Within r²SCAN, Er3SiO4(SeO3)2F (Pnna) is found to have an average Er Bader charge of 2.29 e, an average Si Bader charge of 3.31 e, an average Se Bader charge of 2.11 e, an average O Bader charge of -1.36 e and an average F Bader charge of -0.82 e.
Zn₅CuNi₆ (Immm) was studied in r²SCAN, where its average Ni Bader charge equals -0.20 e, its average Cu Bader charge equals -0.02 e and its average Zn Bader charge equals 0.24 e.
Within r²SCAN, AlZn₂Ni₂ (Imma) is found to have an average Ni Bader charge of -0.99 e, an average Zn Bader charge of 0.11 e and an average Al Bader charge of 1.75 e.
La₄GeSbN (Cmcm) was studied in r2SCAN+rVV10, where its average La Bader charge equals 1.40 e, its average Ge Bader charge equals -2.00 e, its average Sb Bader charge equals -1.83 e and its average N Bader charge equals -1.78 e.